Benchmark for Tl3GeTe3 (P-1)

Density. Calculations give 7.13 g/cm³ with r²SCAN and 7.51 g/cm³ with r2SCAN+rVV10. Experiment gives 7.68 g/cm³ (triclinic, calculated from X-ray cell).